| Formula | Case | Functional | Remark | Average Sr polar off-centering along a [angstrom] | Mean Sr polar displacement along the b axis [angstrom] | Mean polar off-centring of strontium along the c axis [angstrom] | Ionic contribution to the polarization based on formal charges [μC/cm2] |
|---|---|---|---|---|---|---|---|
| rock-salt SrO with 4 Ba for Sr in 16 formula units | one quasi-random cell, stress-free, space group P1, pseudocubic axes a ≤ b ≤ c | DFT (PBEsol) | not checked against measurements; includes local shifts around the defects | 0.000 | 0.001 | 0.000 | 0.2 |